Simulation summary

amorphous In2O3, hydroxyl's O at interstitial H (charge -1; with two electrons trapped on metals) | r²SCAN (remark: such values missed their lab check; a learned potential made the glass; most sites may ionize in a larger cell; some sites aren't minima in HSE06; most sites include a lasting rearrangement of the glass; most sites are probably less stable than at charge +1) | 16-site mean of the magnitude of C_Q = eQV_zz/h for O-17: 4.96 MHz | lower end of the range of ¹⁷O C_Q magnitudes across 16 sites: 3.36 MHz | highest absolute value of C_Q(¹⁷O) across 16 sites: 6.39 MHz | 1σ width of the distribution of oxygen-17 quadrupolar coupling (C_Q) magnitudes over 16 sites: 0.92 MHz
a-InGaZnO (In:Ga:Zn = 5:1:3), O atom (of those within 4 Å) whose 1s level changes most at an O vacancy holding two H (charge 0) | LAK on r²SCAN geometries (remark: such values missed their lab check; a learned potential made the glass; some sites include a lasting rearrangement of the glass) | 4-site mean of the magnitude of C_Q = eQV_zz/h for O-17: 2.85 MHz | lower end of the range of ¹⁷O C_Q magnitudes across 4 sites: 1.80 MHz | highest absolute value of C_Q(¹⁷O) across 4 sites: 4.51 MHz | 1σ width of the distribution of oxygen-17 quadrupolar coupling (C_Q) magnitudes over 4 sites: 1.27 MHz